Calculated properties

1. Al₂O₃(0001) (α phase, clean surface), Cl atom (bonded to Nb; Cl-Nb 2.44 Å) of intact adsorbed NbCl5, areal coverage of 0.73 per square nanometer: HSE06 ΔSCF on r²SCAN+rVV10 geometries (remark: its lab check passed, but had no case like this; at best metastable, as a reacted form is lower; less sure, as electrons probably drifted into a level that the hole pulls down) binding energy Eb of the chlorine 2p3/2 level with respect to the vacuum level of the surface without adsorbates (calibrated to one measured line) 202.90 eV
2. polar orthorhombic (Pca21) HfO₂ with Y on 6.25% of the cation sites and compensating vacancies on 1.56% of the O sites, (111) film, 0% biaxial strain, Hf₃₀Y₂O₆₃ SQS cell, homogeneous polarization switching via the tetragonal phase: r2SCAN (remark: not checked against measurements) barrier height for polarization switching 69.2 meV per formula unit, total energy change on polarization reversal with the dopant configuration frozen 17.5 meV per formula unit, half the switched polarization along c 47.4 μC cm⁻²
3. amorphous In-Ga mixed oxide with a molar In-to-Ga ratio of 1:1, In atom (neighbours O at 2.12, 2.14, 2.15 and 2.23 Å; H at 1.80 Å; nearest metal In at 3.24 Å; 1.8 Å from the defect) at an O vacancy holding two H (charge 0; as two H on metals; the missing O was bonded to 2 In and 2 Ga; nearest metals Ga at 2.2 Å, Ga at 2.2 Å, In at 2.3 Å, In at 2.8 Å and In at 3.4 Å): HSE06 on r²SCAN geometries (remark: such values missed their lab check, which had only other elements; a learned potential made the glass) C_Q(¹¹⁵In) 280 MHz, electric field gradient asymmetry parameter 0.80
4. clean (110) surface of molybdenum, C atom (bonded to H, 2 C and Ru; one of 4 alike) of intact adsorbed (2,4-dimethylpentadienyl)(ethylcyclopentadienyl)ruthenium, areal coverage of 0.89 per square nanometer: r²SCAN on r²SCAN+rVV10 geometries (remark: partly dissociated, with a bond stretched by over 18%; a charge-transfer final state, so the main line may lie higher) final-state Bader charge of C, including the core-hole charge -1.25 e, Bader electrons gained by the adsorbate upon core-hole creation (overestimates the charge transfer) 0.80
5. reaction TiCpCl3* → Ti(cyclo[CCHCHCHCH])Cl3* + H* on Si/Ti-terminated C54-TiSi2(131) (axes a < b < c): RPBE//rev-vdW-DF2 (remark: this method puts whole depositions too far uphill; an adsorbate's ring lies on the surface, and has nearly left its metal; close to its periodic image, so may depend on the cell's size) energy change of the surface reaction, each species adsorbed on its own 0.40 eV
6. amorphous mixed oxide of indium, gallium and zinc in the atomic proportions 5:1:3, O atom (bonded to 3 In; to 3 In and 1 Ga without the defect; 3.56 Å from the defect) at interstitial H (charge -1; as a hydroxyl; nearest metals In at 2.3 Å, Zn at 2.5 Å, In at 2.5 Å, In at 2.7 Å and Zn at 3.0 Å): r2SCAN (remark: such values missed their lab check; a learned potential made the glass; metals trap two of the electrons, and in HSE06 such forms are almost never as stable as charge +1; includes a lasting rearrangement of the glass) ¹⁷O quadrupole coupling constant (C_Q) 4.22 MHz, electric field gradient asymmetry parameter 0.29
7. hydroxylated anatase TiO2(001), with 4.7 terminal OH per nm², C atom (bonded to 3 H and C) of intact adsorbed EtOH, coverage 0.78 per nm²: HSE06 ΔSCF on r²SCAN+rVV10 geometries (remark: not checked against measurements; the real surface's full reconstruction is left out) C 1s XPS binding-energy shift relative to C bonded to 3 H and C in ethanol vapor -0.22 eV
8. C-type scandia, (V_Sc + In_Sc) complex, minimum-energy geometry along the jump path: PBEsol (remark: a rival form or path lies close; not checked against measurements) minimum eigenvalue of the elastic dipole tensor P(q = -3), electron chemical potential at the VBM (positive for a defect that expands the host) 11.2 eV, elastic dipole tensor, middle principal component, q = -3, EF at VBM, positive if the defect expands the lattice 13.4 eV, maximum principal elastic dipole, charge -3, EF − E_VBM = 0 (positive for expansion) 19.7 eV
9. layered hexagonal (held flat) GaN with Zn on 25% of the cation sites and Ge on 25% of the cation sites, stress-free, one quasi-random Ga24Zn12Ge12N48 cell: r²SCAN+rVV10 V/N_cation 22.28 Å³, lattice parameter ratio c/a 1.423
10. a bilayer of PtSSe (Se-Pt-S from the bottom) on PtSSe (S-Pt-Se from the bottom) sliding from AbC AbC to AbC BcA stacking, sites lettered from the bottom, anions in capitals: optB86b-vdW (remark: not checked against measurements; sensitive to the choice of valence shells) interlayer binding energy (AbC AbC stacking) 22.57 meV/Å², sliding barrier starting from the AbC AbC stacking configuration 28.96 meV per unit cell, sliding barrier normalized by interface area, out of AbC AbC stacking 2.545 meV/Å², Eb for sliding from AbC BcA stacking 12.63 meV per unit cell, peak shear stress τ_max, sliding from the AbC AbC stacking 625 MPa
11. hydrolysis of the Si–N bond in the silicon nitride cluster model Si(NH₂)₂(OH)-NHSiH₃ by water in aqueous solution, no added explicit water, 1 mol L⁻¹ etchant, associative reaction path: PBE0-D3(BJ)/SMD//B3LYP-D4 (remark: this method missed its lab check; the change with temperature is unreliable; probably overstates the barrier, as another protonated group would leave first; ωB97M-V's Si-N barriers are far below those from measured etch rates) lg(k/s⁻¹) per bond from Eyring theory in pure H2O at 80 °C -1.3, lg(k/s⁻¹) per bond from Eyring theory in pure H2O at 160 °C 0.5
12. bare Rh(111), C atom (in C4CrO4; bonded to O and Cr, and to Rh of the surface; C-O 1.17 Å, C-Cr 2.02 Å, C-surface Rh 2.03 Å) of reacted Cr(CO)6 (split into C4CrO4 (on Rh) and 2 × CO (on Rh)), coverage 1.01 per nm²: r²SCAN ΔSCF on r²SCAN+rVV10 geometries (remark: its lab check passed, but had no case like this; other products may be lower) C 1s BE (vs. EF, one-point calibration to experiment) 285.05 eV
13. Ti₂AlN (space group P6₃/mmc), Ir interstitial migration: r2SCAN m_Ir, lowest-energy state 0 μB, relaxation volume in the lowest-energy state 12.4 Å³, minimum Ir-Al distance in the ground state 2.28 Å, minimum Ir-Ti distance in the ground state 2.58 Å
14. SiO₂/Si₀.₂₅Ge₀.₇₅(001) with the substrate at its relaxed lattice constant, O atom (bonded to 2 Si at 1.61 to 1.65 Å with an angle of 135°; 3.4 Å from the defect's centre; 1.4 Å into the amorphous SiO2 from the interface) at a Ge dangling bond (backed by two Si and one Ge) (charge -1; 0.7 Å into the Si0.25Ge0.75 from the interface) in a stack: HSE06 (remark: one small model of the interface; the alloy is an ordered stand-in) ground-state IAO charge of O -0.92 e
15. amorphous In-Ga oxide (In:Ga = 3:1), O atom (bonded to 2 In and 1 Ga; 3.39 Å from the defect) at an O vacancy (charge +2; the missing O was bonded to 2 In and 2 Ga; nearest metals Ga at 2.3 Å, In at 2.3 Å, Ga at 2.4 Å, In at 2.6 Å and Ga at 3.4 Å): r2SCAN (remark: not checked against measurements; a learned potential made the glass; includes a lasting rearrangement of the glass; without the cell's charged background, about 0.2 eV higher per unit of positive charge; with the core hole its sign may differ) initial-state ΔBE(O 1s) vs. the O mean in the defect-free film 0.00 eV, initial-state chemical shift of the O 1s XPS binding energy from the same atom's defect-free value 0.13 eV
16. aqueous oxidation of the Ge-Ge bond of Ge(OGeH3)3-GeH3 (a cluster model of germanium under its native oxide) by H2O2, extra explicit H2O: 3, etchant: 1 mol/L, reaction type: multistep oxidation: ωB97M-V/C-PCM//B3LYP-D4 (remark: this method missed its lab check) free energy of the pre-reaction complex with respect to the isolated reactants at 25 °C 30.3 kJ/mol, Gibbs free energy of the intermediate (adduct) relative to the separated reactants at 25 °C 80.4 kJ/mol, G(TS2) − G(separated reactants) for Ge–O bond making, Ge–Ge and O–O bond breaking and H transfer at 25 °C 120.9 kJ/mol, G(product complex) − G(separated reactants) at 25 °C -345.3 kJ/mol